harmonic transition-state theory on rev-vdW-DF2 gives the reaction Ir(chd)* + O* → Ir(cyclo[CH2CHCHCHCHCH])* + OH* on Ir(100) (chd: 1,3-cyclohexadiene) (remark: this method missed its lab check on barriers) a log10 of the forward rate constant in s⁻¹ (200 °C, per site at unit coverages) of 5.1, a log10 of the forward rate constant in s⁻¹ (300 °C, per site at unit coverages) of 6.5, a log10 of the forward rate constant in s⁻¹ (400 °C, per site at unit coverages) of 7.4 and a log10 of the backward rate constant in s⁻¹ (300 °C, per site at unit coverages) of 3.0.
harmonic transition-state theory on rev-vdW-DF2 predicts that the reaction Ru(Me-amd)2(CO)2* → Ru(Me-amd)(CO)2* + Me-amd* on Ru(10-15) precovered with 5.9 O per nm² (1.69 nm² cell, Me-amd: N,N'-dimethylacetamidinate) (remark: this method missed its lab check on clean surfaces' barriers; the layer rearranges into a higher form than its reference, and a lower one may exist; the search may have missed a lower arrangement of the layer; may be too fast, as any rise to the separated fragments isn't counted) has a log10 of the forward rate constant in s⁻¹ (200 °C) of 12.3, a log10 of the forward rate constant in s⁻¹ (300 °C) of 12.3, a log10 of the forward rate constant in s⁻¹ (400 °C) of 12.4 and a log10 of the reaction probability per collision from the gas (300 °C, if the layer doesn't block it) of 0.0.
harmonic transition-state theory on optB88-vdW//rev-vdW-DF2 predicts that the reaction AlClI2* → AlClI* + I* on Al-terminated NiAl(100) (remark: the same calculation in rev-vdW-DF2 missed its lab check on barriers; no saddle, as the path falls straight to the products) has a log10 of the forward rate constant in s⁻¹ (200 °C) of 12.5, a log10 of the forward rate constant in s⁻¹ (300 °C) of 12.5, a log10 of the forward rate constant in s⁻¹ (400 °C) of 12.5, a log10 of the backward rate constant in s⁻¹ (300 °C, per site at unit coverages) of 10.8 and a log10 of the reaction probability per collision from the gas (300 °C) of 0.0.
harmonic transition-state theory on r²SCAN+rVV10//rev-vdW-DF2 predicts that the reaction Al(CH3)2Cl* → Al(CH3)Cl* + CH3* on Al-terminated θ-CuAl2(001) precovered with 2.2 Me-amd per nm² (1.83 nm² cell, Me-amd: N,N'-dimethylacetamidinate) (remark: the same calculation in rev-vdW-DF2 missed its lab check on clean surfaces' barriers; the layer rearranges into a lower form than its reference; the layer has a lower arrangement that the search missed; the barrier may be too high, as the path starts above the reactants' lowest state; counts from the reactant's rearranged layer; the top may be too high, as its layer is in a higher form than the reactant's; may be too fast, as any rise to the separated fragments isn't counted) has a log10 of the forward rate constant in s⁻¹ (200 °C) of 2.3, a log10 of the forward rate constant in s⁻¹ (300 °C) of 4.1 and a log10 of the forward rate constant in s⁻¹ (400 °C) of 5.4.
harmonic transition-state theory on rev-vdW-DF2 gives the reaction MoO2(acac)2* → MoO(acac)2* + O* on Mo(110) precovered with 4.6 O per nm² (1.75 nm² cell, acac: acetylacetonate) (remark: this method missed its lab check on clean surfaces' barriers; the barrier may be too high, as the path starts above the reactants' lowest state; the saddle has no imaginary mode on a rigid slab; may be too fast, as any rise to the separated fragments isn't counted) a log10 of the forward rate constant in s⁻¹ (200 °C) of 7.0, a log10 of the forward rate constant in s⁻¹ (300 °C) of 8.1, a log10 of the forward rate constant in s⁻¹ (400 °C) of 8.9 and a log10 of the reaction probability per collision from the gas (300 °C, if the layer doesn't block it) of 0.0.
harmonic transition-state theory on RPBE//rev-vdW-DF2 gives the elementary step *SiFCH3 → *SiCH3 + *F on tetragonal-phase MoSi2(110) with mixed Mo/Si termination a log10 of the forward rate constant in s⁻¹ (200 °C) of 6.3, a log10 of the forward rate constant in s⁻¹ (300 °C) of 7.3, a log10 of the forward rate constant in s⁻¹ (400 °C) of 8.0 and a log10 of the backward rate constant in s⁻¹ (300 °C, per site at unit coverages) of 7.7.
harmonic transition-state theory on RPBE//rev-vdW-DF2 predicts that SiHI3* dissociation to SiHI2* and I* on C54-phase TiSi2(131) with mixed Si/Ti termination (indexed with a < b < c) (remark: it probably has a faster way to split; further bonds break past the saddle) has a log10 of the forward rate constant in s⁻¹ (200 °C) of 12.0, a log10 of the forward rate constant in s⁻¹ (300 °C) of 12.1, a log10 of the forward rate constant in s⁻¹ (400 °C) of 12.2, a log10 of the backward rate constant in s⁻¹ (300 °C, per site at unit coverages) of 1.6 and a log10 of the reaction probability per collision from the gas (300 °C) of 0.0.
harmonic transition-state theory on r²SCAN+rVV10//rev-vdW-DF2 gives the reaction Rh(cod)(Cp)* → Rh(Cp)* + cod* on Rh(211) precovered with 7.9 O per nm² (1.78 nm² cell, cod: 1,5-cyclooctadiene) (remark: the same calculation in rev-vdW-DF2 missed its lab check on clean surfaces' barriers; the surface itself rearranges; the layer rearranges into a higher form than its reference, and a lower one may exist; an adsorbate's ring lies on the surface, and has nearly left its metal; DFT didn't follow the whole path; the slab's lower magnetic state isn't used; may be too fast, as any rise to the separated fragments isn't counted) a log10 of the forward rate constant in s⁻¹ (200 °C) of -0.8, a log10 of the forward rate constant in s⁻¹ (300 °C) of 2.1 and a log10 of the forward rate constant in s⁻¹ (400 °C) of 4.2.
harmonic transition-state theory on RPBE//rev-vdW-DF2 gives the reaction Ni(Cp)* + H* → Ni* + CpH* on Ni/Si-terminated NiSi(010) (axes b < a < c) (remark: the surface itself rearranges; the saddle is only one stage's, and another may be higher; DFT didn't follow the whole path) a log10 of the forward rate constant in s⁻¹ (200 °C, per site at unit coverages) of 3.8, a log10 of the forward rate constant in s⁻¹ (300 °C, per site at unit coverages) of 5.4, a log10 of the forward rate constant in s⁻¹ (400 °C, per site at unit coverages) of 6.5 and a log10 of the backward rate constant in s⁻¹ (300 °C, per site at unit coverages) of 4.8.
harmonic transition-state theory on r²SCAN+rVV10//rev-vdW-DF2 gives Al(C2H5)3I* dissociation to Al(C2H5)3* + I* on the (110) face of Al-terminated D0₂₃ (ZrAl3-type) ZrAl3 (remark: the same calculation in rev-vdW-DF2 missed its lab check on barriers; only an estimate, as no saddle converged) a log10 of the forward rate constant in s⁻¹ (200 °C) of 4.7, a log10 of the forward rate constant in s⁻¹ (300 °C) of 6.1, a log10 of the forward rate constant in s⁻¹ (400 °C) of 7.0 and a log10 of the backward rate constant in s⁻¹ (300 °C, per site at unit coverages) of 1.3.
harmonic transition-state theory on optB88-vdW//rev-vdW-DF2 gives Ta(CH3)(NH)Cl* → Ta(CH3)Cl* + NH* on the N-terminated ε-TaN(10-11) surface (remark: the same calculation in rev-vdW-DF2 missed its lab check on barriers; the saddle has no imaginary mode on a rigid slab) a log10 of the forward rate constant in s⁻¹ (200 °C) of 2.2, a log10 of the forward rate constant in s⁻¹ (300 °C) of 4.0, a log10 of the forward rate constant in s⁻¹ (400 °C) of 5.3 and a log10 of the backward rate constant in s⁻¹ (300 °C, per site at unit coverages) of 8.2.
harmonic transition-state theory on RPBE//rev-vdW-DF2 gives the dissociation step *RuCl(CO)2 → *RuCl(CO) + *CO on the (110) facet of RuAl terminated by both Al and Ru a log10 of the forward rate constant in s⁻¹ (200 °C) of 10.1, a log10 of the forward rate constant in s⁻¹ (300 °C) of 10.6, a log10 of the forward rate constant in s⁻¹ (400 °C) of 10.9 and a log10 of the backward rate constant in s⁻¹ (300 °C, per site at unit coverages) of 7.2.